Computed values

[r2SCAN+rVV10] amorphous Si36F8O68 representing fluorosilicate glass (SiOF) with 7 at.% F, reaction Si-F + H2O → Si-OH + HF of one molecule with one Si-F bond, at one 1.58 Å bond picked as typical, with the attacked Si bonded to F at 1.58, O at 1.60, O at 1.61 and O at 1.61 Å, and the leaving F to 1 Si, before the molecule comes (remark: the glass is a bond-switching model): q_Bader(attacked Si) = 3.28 e, net atomic charge of the leaving F from Bader analysis = -0.85 e
[r2SCAN+rVV10] non-crystalline SiOCN with 11 atom % H (represented by Si40O40N18C10H14), reaction Si-N + H2O → Si-OH + H-N of one molecule with one Si-N bond, at one 1.68 Å bond picked for a low transition state, with the attacked Si bonded to 3 O and 1 N, and the leaving N to 1 H and 2 Si at angles of 118° and 125° to the bond, in the product (remark: the glass is a bond-switching model; the attacked bond doesn't fully break): q_Bader(attacked Si) = 3.24 e, net atomic charge of the leaving N from Bader analysis = -1.69 e, QTAIM charge of the molecule's O atom = -1.42 e, partial charge (Bader) on the transferred H = 0.46 e
[r2SCAN+rVV10] non-crystalline SiBCN with 8 atom % H (represented by Si28B24N54C8H10), reaction Si-N + HF → Si-F + H-N of one molecule with one Si-N bond, at one 1.74 Å bond picked as typical, with the attacked Si bonded to 4 N, and the leaving N to 1 B and 2 Si at angles of 116° and 121° to the bond, in the product (remark: the glass is a bond-switching model; other bonds change too; the attacked bond doesn't fully break): q_Bader(attacked Si) = 3.15 e, net atomic charge of the leaving N from Bader analysis = -2.08 e, QTAIM charge of the molecule's F atom = -0.88 e, partial charge (Bader) on the transferred H = 0.49 e
[r2SCAN+rVV10] amorphous Si52N56H16 (a model of Si-rich SiN:H at 13 at.% H concentration), reaction Si-Si + H2O → Si-OH + H-Si of one molecule with one Si-Si bond, at one 2.58 Å bond picked as typical, with the attacked Si bonded to 3 N and 1 Si, and the leaving Si to 3 N and 1 Si at angles of 100°, 117° and 123° to the bond, before the molecule comes (remark: the glass is a bond-switching model): q_Bader(attacked Si) = 2.33 e, net atomic charge of the leaving Si from Bader analysis = 2.22 e
[r2SCAN+rVV10] non-crystalline Si2N2O, reaction Si-O + NH3 → Si-NH2 + H-O of one molecule with one Si-O bond, at the product geometry following scission of a representative 1.61 Å bond in a 122° Si–O–Si linkage, attacked Si originally attached to 3 O and 1 N, leaving-group O to 2 Si (remark: a learned potential made the glass; other bonds change too; the attacked bond doesn't fully break): q_Bader(attacked Si) = 3.19 e, net atomic charge of the leaving O from Bader analysis = -1.54 e, QTAIM charge of the molecule's N atom = -1.65 e, partial charge (Bader) on the transferred H = 0.66 e
[r2SCAN+rVV10] non-crystalline Hf2Si2O5N2, reaction Si-N + NH3 → Si-NH2 + H-N of one molecule with one Si-N bond, at one 1.69 Å bond picked as typical, with the attacked Si bonded to 2 O and 2 N, and the leaving N to 3 Si at angles of 120° and 151° to the bond, at the transition state (remark: a learned potential made the glass; other bonds change too; the attacked bond doesn't fully break): q_Bader(attacked Si) = 3.13 e, net atomic charge of the leaving N from Bader analysis = -2.14 e, QTAIM charge of the molecule's N atom = -1.53 e, partial charge (Bader) on the transferred H = 0.49 e
[r2SCAN+rVV10] Si32C16O48H32 model of organosilicate glass (SiCOH) in which one bridge in four is CH2, reaction Si-O + HBr → Si-Br + H-O of one molecule with one Si-O bond, at one typical 1.62 Å bond of the attacked SiO4 unit, leaving O shared by 2 Si with a bond angle of 144°, product-state values (remark: the glass is a bond-switching model; the attacked bond doesn't fully break): q_Bader(attacked Si) = 3.16 e, net atomic charge of the leaving O from Bader analysis = -1.52 e, QTAIM charge of the molecule's Br atom = -0.70 e, partial charge (Bader) on the transferred H = 0.68 e
[r2SCAN+rVV10] a-SiN:H with 20 at.% H (Si44N62H26 model), reaction Si-N + NH3 → Si-NH2 + H-N of one molecule with one Si-N bond, at one 1.79 Å bond picked for a low transition state and for a low product, with the attacked Si bonded to 1 H and 3 N, and the leaving N to 1 H and 2 Si at angles of 109° and 136° to the bond, with the molecule beside it, before it reacts (remark: the glass is a bond-switching model): q_Bader(attacked Si) = 2.99 e, net atomic charge of the leaving N from Bader analysis = -1.95 e, QTAIM charge of the molecule's N atom = -1.25 e, partial charge (Bader) on the transferred H = 0.41 e
[r2SCAN+rVV10] amorphous hydrogenated silicon with 10 at.% hydrogen content (simulated as H12Si108), reaction Si-Si + H2O → Si-OH + H-Si of one molecule with one Si-Si bond, at one 2.37 Å bond picked as typical, with the attacked Si bonded to 4 Si, and the leaving Si to 4 Si at angles of 90°, 96° and 116° to the bond, at the transition state (remark: a learned potential made the glass; the highest of 2 saddles; a higher saddle may lie on the way): q_Bader(attacked Si) = 0.44 e, net atomic charge of the leaving Si from Bader analysis = -0.27 e, QTAIM charge of the molecule's O atom = -1.39 e, partial charge (Bader) on the transferred H = 0.59 e
[r2SCAN+rVV10] hydrogenated a-SiCN containing 39 atom % H (Si36N22C28H54 supercell), reaction Si-C + NH3 → Si-NH2 + H-C of one molecule with one Si-C bond, at one 1.89 Å bond picked for a low product, with the attacked Si bonded to 1 H, 1 N and 2 C, and the leaving C to 1 H and 3 Si at angles of 90°, 110° and 146° to the bond, before the molecule comes (remark: the glass is a bond-switching model): q_Bader(attacked Si) = 2.83 e, net atomic charge of the leaving C from Bader analysis = -2.11 e
[r2SCAN+rVV10] amorphous carbon-doped silicon oxide (SiCOH) with a methyl/Si molar ratio of two thirds (represented by Si27C18O45H54), reaction Si-CH3 + H2S → Si-SH + CH4 of one molecule with one Si-CH3 bond, unreacted molecule beside one 1.83 Å bond chosen for a low-energy saddle point, where the attacked Si has 3 O and 1 C neighbours and the leaving C has 3 H and 1 Si, its other bonds lying at 111°, 111° and 111° to this one (remark: the glass is a bond-switching model): q_Bader(attacked Si) = 3.15 e, net atomic charge of the leaving C from Bader analysis = -0.80 e, QTAIM charge of the molecule's S atom = 0.09 e, partial charge (Bader) on the transferred H = -0.05 e
[r2SCAN+rVV10] densified glassy SiO2, reaction Si-O + HF → Si-F + H-O of one molecule with one Si-O bond, at one typical 1.63 Å bond of the attacked SiO4 unit, leaving O shared by 2 Si with a bond angle of 148°, product-state values (remark: the glass is a bond-switching model): q_Bader(attacked Si) = 3.26 e, net atomic charge of the leaving O from Bader analysis = -1.47 e, QTAIM charge of the molecule's F atom = -0.86 e, partial charge (Bader) on the transferred H = 0.66 e